When La₂Ca₃ (space group R3̄m) is calculated with PBEsol, the density of states within about 0.4 eV of the Fermi level is 1.388 states/eV per atom.
We ran HSE06 on Ag substituting for Ru (next to 7 Al and 1 Mo) in MoRu6Al5 (space group Immm) (1 in 12) and found that its density of states within about 0.4 eV of the Fermi level is 0.216 states/eV per atom.
We ran MS-B86bl on Au replacing Cu (Au_Cu) (site 4 of 4) in AlCu₂Ag₂ (space group P3m1) (6.25% Au doping) and found that its density of states within about 0.4 eV of the Fermi level is 0.273 states/eV per atom.
We ran PBEsol on a neutral Pd-site vacancy (V_Pd) (5-fold site) in Sn₇Pd₅ (space group I4mm) (supercell size: 36 atoms) and found that its density of states within about 0.4 eV of the Fermi level is 0.375 states/eV per atom.
When a neutral interstitial He atom (Heᵢ) in AlCr₄W (space group F4̄3m) (supercell size: 24 atoms) is calculated with MS2, the density of states within about 0.4 eV of the Fermi level is 0.620 states/eV per atom.
We ran r²SCAN+rVV10 on Sc2IrO6 (space group P42/mnm) and found that its density of states within about 0.4 eV of the Fermi level is 0.586 states/eV per atom.
We ran rMS-RPBEl on a neutral Mg vacancy in MgPt2Ga (space group I4/mmm) (32-atom cell) and found that its density of states within about 0.4 eV of the Fermi level is 0.220 states/eV per atom.
We ran PBEsol on a neutral Ag vacancy in KAg2SbSe4 (space group I-42m) (32-atom cell) and found that its density of states within about 0.4 eV of the Fermi level is 0.254 states/eV per atom.
When Ga₂Ru₈TaZr₅ (space group P2/m) is calculated with PBEsol, the density of states within about 0.4 eV of the Fermi level is 0.295 states/eV per atom.
We ran r²SCAN+D3(BJ)-ATM on a neutral C-site vacancy (v_C) (site 1 of 2) in Al₂V₅C₃ (space group R3̄m) (supercell size: 40 atoms) and found that its density of states within about 0.4 eV of the Fermi level is 0.523 states/eV per atom.
We ran r2SCAN on a neutral Pd-on-Ni antisite defect (Pd_Ni) (6-fold site) in Ni₅PdSe₈ (space group I4̄m2) (supercell size: 28 atoms) and found that its density of states within about 0.4 eV of the Fermi level is 0.564 states/eV per atom.
We ran r²SCAN+rVV10+SOC on a neutral Sc vacancy in LaSc2Ga2 (space group I4/mmm) (25-atom cell) and found that its density of states within about 0.4 eV of the Fermi level is 0.929 states/eV per atom.
When Zn replacing Sn (Zn_Sn) in Sn₃Y₅ (space group P6₃/mcm) (1 of 12 replaced) is calculated with HSE06, the density of states within about 0.4 eV of the Fermi level is 0.467 states/eV per atom.
When BiY₂O₂ (space group I4/mmm) is calculated with PBEsol, the density of states within about 0.4 eV of the Fermi level is 0.121 states/eV per atom.
When neutral interstitial La (Laᵢ) in BiLa₂Te (space group I4₁/amd) (supercell size: 32 atoms) is calculated with r2SCAN, the density of states within about 0.4 eV of the Fermi level is 0.583 states/eV per atom.
When FeMgO₂ (space group P4/mmm) is calculated with PBEsol, the density of states within about 0.4 eV of the Fermi level is 0.584 states/eV per atom, the spin polarisation near the Fermi level is -79.11 %, the largest spin moment on one atom is 3.572 μB and the energy of mixing from FeO and MgO in the Fm-3m structure is 40.21 meV/atom.